Calculated properties

* Ba4Si2Te5Se3 [P1], electron carriers: HSE06 + SOC peak thermoelectric power factor per relaxation time at room temperature 8.3 ×10¹⁰ W/(m K² s), peak thermoelectric power factor per relaxation time at 600 K 17 ×10¹⁰ W/(m K² s), peak thermoelectric power factor per relaxation time at 900 K 26 ×10¹⁰ W/(m K² s)
* AgTaWO6 [R3], free holes: HSE06 + SOC 600 K Seebeck coefficient when doped to 1e+18 carriers per cubic centimeter 809 μV K⁻¹, 600 K Seebeck coefficient when doped to 1e+19 carriers per cubic centimeter 611 μV K⁻¹, 600 K Seebeck coefficient when doped to 1e+20 carriers per cubic centimeter 412 μV K⁻¹, 600 K Seebeck coefficient when doped to 1e+21 carriers per cubic centimeter 213 μV K⁻¹